Simulation summary

Crystal	System	Method	Remark	+1/0 trap level above the valence band edge of amorphous In3GaZn2O8 [eV]	E_CBM(a-In3GaZn2O8) − ε(+1/0) [eV]	+1/0 trap level above the valence band edge of amorphous HfO2 [eV]	E_CBM(a-HfO2) − ε(+1/0) [eV]
Ga_Hf near the a-HfO2/a-In3GaZn2O8 interface	d = 1.9 Å from interface 1 into a-HfO2, local coordination 8 × O	HSE06 hybrid DFT	one site in one model; a metastable level; includes a wider rearrangement of the stack; involves a charge at which the stack's own anions bond to each other; not converged with the cell's size; this method missed its lab check	1.90	0.36	2.34	3.22